Computed values

r2SCAN gives an O vacancy with added H and F near the interface of GeO2 on Ge(001) (0.4 Å into the amorphous GeO2 from interface 1) (remark: one site in one model; shallow levels aren't counted) a most stable charge state over the full Ge bandgap of 0.00 e.
HSE06 gives interstitial H in the HfO2/Ge(001) interface region (0.4 Å into the Ge from interface 2, the lower (001) face of Ge against HfO2, bonded to 1 O at charge +1, bonded to 1 O at charge -1) (remark: one site in one model; shallow levels aren't counted; its depth differs with its charge) a most stable charge state over the full Ge bandgap of 1 e.